Calculated properties

orthorhombic Hf3Co2Pd2Si5 (Pmm2)
functional: MACE-MPA-0 (machine-learned potential)
bulk modulus B: 159 GPa

trigonal CdZn5SSe5 (P3m1)
functional: PET-MAD-S 1.6 (machine-learned potential)
bulk modulus B: 60 GPa

tetragonal MnFeHfGe2 (I-4m2)
functional: r2SCAN
remark: doubtful
bulk modulus B: 131 GPa

CuGa2PSe2 (I-4m2)
functional: PET-MAD-S 1.6 (machine-learned potential)
bulk modulus B: 68 GPa

orthorhombic Ni4TiSi3 (Cmm2)
functional: MACE-MPA-0 (machine-learned potential)
bulk modulus B: 146 GPa

cubic BaTaO3 (Pm-3m)
functional: PBEsol+U
bulk modulus B: 196 GPa

tetragonal LaPtGe2Si (I4mm)
functional: PET-OMat-S (machine-learned potential)
bulk modulus B: 103 GPa

tetragonal FeCo2Pt (P4/mmm)
functional: EAM (force field)
bulk modulus B: 182 GPa

orthorhombic Sc2Hf2Pd9Pt3 (Fmm2)
functional: PET-OMat-S (machine-learned potential)
bulk modulus B: 171 GPa

orthorhombic MgHg2Zn2Te5 (C222)
functional: PET-OMat-S (machine-learned potential)
bulk modulus B: 37 GPa

RhPtCuAl6 (P4mm)
functional: MACE-MPA-0 (machine-learned potential)
bulk modulus B: 118 GPa

tetragonal Ta2CoSi2 (P4/mbm)
functional: PBEsol
bulk modulus B: 226 GPa

cubic CrNiSn (F-43m)
functional: PET-OMat-S (machine-learned potential)
remark: not the ground state
bulk modulus B: 75 GPa

tetragonal ordered HgSe0.2Te0.8 (I-4m2)
functional: Stillinger-Weber (force field)
bulk modulus B: 44 GPa

ScAuAg (I4mm)
functional: HSE06
bulk modulus B: 109 GPa

triclinic PbBiAsO5 (P-1)
functional: r2SCAN
bulk modulus B: 34 GPa

tetragonal Sr2PdH4 (I4/mmm)
functional: PET-MAD-S 1.6 (machine-learned potential)
bulk modulus B: 38 GPa

monoclinic Ga2Si2S7 (C2/m)
functional: PBEsol
bulk modulus B: 54 GPa

monoclinic Ca2LaInCu2Se6 (Pm)
functional: SevenNet-l3i5 (machine-learned potential)
bulk modulus B: 43 GPa

Fe5BGe2 (I4/mcm)
functional: PET-OMat-S (machine-learned potential)
bulk modulus B: 128 GPa

tetragonal MgHgZn2O4 (I-42m)
functional: MACE-MPA-0 (machine-learned potential)
bulk modulus B: 105 GPa

triclinic SrAg2BiF8 (P-1)
functional: SevenNet-l3i5 (machine-learned potential)
bulk modulus B: 48 GPa

tetragonal Au2NiIn (I4/mmm)
functional: PBEsol
bulk modulus B: 155 GPa

trigonal CaMnF6 (P312)
functional: PBEsol+U
bulk modulus B: 58 GPa

tetragonal CrPt2Al (P4/mmm)
functional: PET-OMat-S (machine-learned potential)
bulk modulus B: 167 GPa

monoclinic lanthanum hafnate (La2Hf2O7) (C2/m)
functional: CHGNet 0.3.0 (machine-learned potential)
bulk modulus B: 100 GPa

tetragonal CrPt2 (I4/mmm)
functional: SevenNet-0 (machine-learned potential)
bulk modulus B: 276 GPa

rhombohedral In2Ga2PSb3 (R3m)
functional: PET-OMAD-S (machine-learned potential)
bulk modulus B: 48 GPa

tetragonal CdPbAs2 (I-42d)
functional: PET-MAD-S 1.6 (machine-learned potential)
bulk modulus B: 50 GPa

Hf8Ru3Au (P4/mmm)
functional: PET-OMat-S (machine-learned potential)
bulk modulus B: 144 GPa

tetragonal Ti4MoIr3 (I4/mmm), constrained to the Hf4MoIr3 lattice
functional: PET-OMat-S (machine-learned potential)
bulk modulus B: 113 GPa

cubic Hf4S (Pm-3m)
functional: PBEsol
bulk modulus B: 136 GPa